Simulation summary

* Ca3Bi5 in I-4m2: r2SCAN+rVV10 nearest neighbours (Ca–Bi) 3.23 Å
* Cu₃Rh₃S₈ in R-3m, #166: r²SCAN nearest neighbours (Cu–S) 2.26 Å, nearest neighbours (Rh–S) 2.36 Å